reaction SiH2SiH2* → 2 SiH2* on Si/Ti-terminated C54-TiSi2(131) (axes a < b < c) by harmonic transition-state theory on rev-vdW-DF2 (remark: this method missed its lab check on barriers; the saddle has no imaginary mode on a rigid slab; the barrier may be too low, as DFT didn't follow the whole path) -> log10 of the rate constant of the forward reaction in s⁻¹ at 200 °C 10.8, log10 of the rate constant of the forward reaction in s⁻¹ at 300 °C 11.1, log10 of the rate constant of the forward reaction in s⁻¹ at 400 °C 11.3, lg(k_rev/s⁻¹) at 300 °C, site-normalised, unit coverages 2.9
amorphous InGaZnO4 of low density (4.75 g/cm³), O atom (bonded to 2 In and 2 Ga at 1.86 to 2.19 Å), defect-free, quenched sample 5 by LAK on r²SCAN geometries (remark: such values missed their lab check; a learned potential made the glass; the sign means little, as η is near 1) -> C_Q(¹⁷O) -2.12 MHz
free-standing HfO₂ slab (parent phase: monoclinic P21/c, orientation: (001), cation layers: 6), εxx = εyy = +1.5%, clean slab by r²SCAN+rVV10 (remark: not checked against measurements) -> average metal–oxygen bond distance for surface O bonded to 2 cations 2.04 Å, average Bader charge of surface O_2c -1.28 e, average metal–oxygen bond distance for surface O bonded to 3 cations 2.04 Å, average Bader charge of surface O_3c -1.27 e, average metal–oxygen bond distance for surface O bonded to 4 cations 2.25 Å, average Bader charge of surface O_4c -1.37 e
solid Ga(C7H13N2)(Me)2 (C7H13N2 has SMILES CN=C(C)C=C(C)[N-]C), molecular crystal, space group Pmmn, 2 formula units per primitive cell, hypothetical packing copied from the Al analogue by r²SCAN+rVV10//rev-vdW-DF2 (remark: the same calculation in rev-vdW-DF2 missed its lab check on differences between like compounds) -> static sublimation energy without vibrational contributions 106.0 kJ mol⁻¹, molar enthalpy of sublimation at T = 298 K 100.8 kJ mol⁻¹